DFT results

MgPtIn (space group F-43m); PBEsol; elastic stiffness coefficient c44: 23.20 GPa; Poisson's ratio ν_H in the Hill approximation: 0.381; polycrystalline longitudinal sound velocity: 3.758 km s⁻¹; v_t (polycrystal): 1.650 km s⁻¹; elastic Debye temperature θ_D: 201.8 K